Calculated properties

At the r2SCAN level, trigonal W₂InScO₈ (space group P3̄m1, trigonal) (at 4 GPa) shows a frequency of the lowest Γ-point optical mode (negative values denote imaginary frequencies) of -56.99 cm^-1, a ⟨ε∞⟩ of 3.709, a static refractive index n(0) averaged over directions of 1.926 and a ne − no of -0.108.